First-principles data

Q: What does r2SCAN+rVV10//rev-vdW-DF2 give for the transformation of surface-bound MoO(NH)(OH) into surface-bound MoO(H2O)N on the Mo/N-terminated (001) facet of β-phase Mo2N (remark: this method puts whole depositions too far uphill)?
A: The ΔE_rxn (species adsorbed separately) is 1.08 eV.